| compound | space group | case | theory | remark | result |
|---|---|---|---|---|---|
| amorphous In-Ga-Zn oxide (In:Ga:Zn = 2:3:1) | - | Ga atom (with a share of the trapped electrons; neighbours O at 1.85, 1.91 and 1.95 Å; nearest metal In at 2.75 Å; 1.55 Å from the defect) at an O vacancy (charge 0; the missing O was bonded to 2 In, 1 Ga and 1 Zn; nearest metals Ga at 1.6 Å, In at 1.7 Å, Zn at 2.1 Å, In at 2.5 Å and In at 3.5 Å) | r2SCAN ΔSCF | not checked against measurements; a learned potential made the glass | core-level Ga 2p binding-energy shift (relative to its element's mean in the defect-free film) -0.71 eV |
| bare Mo(110) slab | - | C atom (bonded to 3 H and N; 5.1 Å above the adsorbate-free surface's top heavy atom; one of 4 alike) of intact adsorbed Sn(NMe2)4, surface coverage 0.89 nm⁻² | PBEsol ΔSCF on r2SCAN+rVV10 geometries | its lab check passed, but had no case like this; at best metastable, as a reacted form is lower; the hole is probably overscreened in this small cell; a charge-transfer final state, so the main line may lie higher | core-level C 1s binding energy (from the Fermi level, calibrated to one measured line) 285.58 eV |
| amorphous InGaZnO4 (cooled at 3 K/ps) | - | Ga atom (neighbours O at 1.79, 1.85, 1.89 and 1.92 Å; nearest metal Zn at 2.82 Å; 4.07 Å from the defect) at an O vacancy holding one H (charge 0; as H on metal; the missing O was bonded to 1 In, 1 Ga and 1 Zn; nearest metals Zn at 1.7 Å, In at 2.0 Å, Ga at 2.4 Å, Ga at 3.4 Å and Ga at 3.6 Å) | DFT (r2SCAN) | a learned potential made the glass; this form is never the stable one in HSE06 | net s spin on the atom (in its PAW sphere) 0.002 electrons; net p spin on the atom (in its PAW sphere) 0.002 electrons; net d spin on the atom (in its PAW sphere) 0.001 electrons |
| Rh2Si | Pnma | (001) surface, outer planes as cut: Rh/Si/Rh/Rh at depths of 0.0/0.3/0.9/1.7 Å, axes: 5.5 × 3.9 × 7.4 Å | rev-vdW-DF2 | not checked against measurements | work function 4.97 eV |
| SiH2(NEt2)2 adsorbed on Si(110), with one H on each top Si atom | - | coverage 0.60 per nm², intact | r2SCAN+rVV10 | - | deformation energy of the surface 0.01 eV; deformation energy of the adsorbate 0.01 eV; interaction energy of the deformed adsorbate and surface -0.57 eV; nonlocal dispersion term of the adsorption energy -0.43 eV |
| aqueous cleavage of the Hf-O bond of Hf(OH)3-OZr(OH)3 (a cluster model of doped or mixed HfO2) by H2O2 (keeping its O-O bond) | - | 3 additional explicit H₂O, etchant at 1 mol L⁻¹, path starting with binding of the new group at the metal center | ωB97M-V/C-PCM//B3LYP-D4 | this method missed its lab check; the change with temperature is unreliable; the metal has fewer neighbors than in many solids, so may react far more easily than its film; the metal may hold too few waters; ωB97M-V's barriers on metals are below measured ones; forms with a further bridge, which can be much lower, were left out | log10 of the Eyring rate per bond in s⁻¹ (80 °C, 1 mol/L of etchant) 3.9 |
| TiSi | Pnma | (101)-oriented surface, outer planes as cut: Si/Si/TiSi/Ti at depths of 0.0/0.8/1.2/2.2 Å, axes: 6.5 × 3.6 × 5.0 Å | r2SCAN+rVV10//rev-vdW-DF2 | not checked against measurements | work function 5.10 eV |
| electron-induced dipolar dissociation of gaseous AsH2I into H⁻ and AsHI⁺ | - | - | CCSD(T)//ωB97X-D3(BJ) | not checked against measurements | thermochemical threshold energy at 0 K 10.62 eV |